Ti2VC2N (space group C2/m); RPA@r2SCAN (remark: doubtful: the cell and its end members may not have kept one structure); mixing energy relative to Ti3C2N and V3C2N in the Immm structure 8.186 meV atom⁻¹